First-principles data

At the rev-vdW-DF2 level, NbW2Pt2Al4 (C222) (pressure: 4 GPa) shows a theoretical band gap of 0.00 eV. According to HISS, tungsten diarsenide (C2/m) has a theoretical band gap of 0.00 eV. At the DFT-r2SCAN level, Cu5Ag5Sn2 (Pmmm) (constrained to the Ag5Pd5Sn2 lattice) shows a theoretical band gap of 0.00 eV. At the BEEF-vdW level, Ta5Ru (C2/m) ((001) in-plane biaxial strain of -1%) shows a theoretical band gap of 0.00 eV.